Calculated properties

BEEF-vdW predicts that Cd1 Pb3 S4 in R-3m has a directionally averaged hole effective mass (harmonic mean) of 0.364 mₑ.
r2SCAN meta-GGA gives Pb3 Te4 Zn1 in R3m a directionally averaged hole effective mass (harmonic mean) of 0.455 mₑ.